Computed values

- tetragonal MnFePd3Ni3 (space group P-4m2, no. 115), (100) in-plane biaxial strain of -2.4%, no out-of-plane cell relaxation: PBEsol (remark: doubtful) energy relative to the unstrained structure 21.23 meV per atom
- tetragonal TaTiRu3Co3 (space group P4mm, no. 99), (001) in-plane biaxial strain of -3%, no out-of-plane cell relaxation: PET-OMat-S (machine-learned potential) energy relative to the unstrained structure 38.29 meV per atom, mean in-plane stress σ_∥ (positive = tensile) -17.00 GPa
- orthorhombic Fe2CoPtNi4 (space group Pmm2, no. 25), [010] axis strained uniaxially by +4.5%: MACE-MPA-0 (machine-learned potential) energy relative to the unstrained structure 14.55 meV per atom, σ (uniaxial, tension positive) 8.917 GPa
- monoclinic YAl3O6 (space group C2/m, no. 12), (001) in-plane biaxial strain of -3.6%, no out-of-plane cell relaxation: PBE energy relative to the unstrained structure 40.91 meV per atom, mean in-plane stress σ_∥ (positive = tensile) -16.29 GPa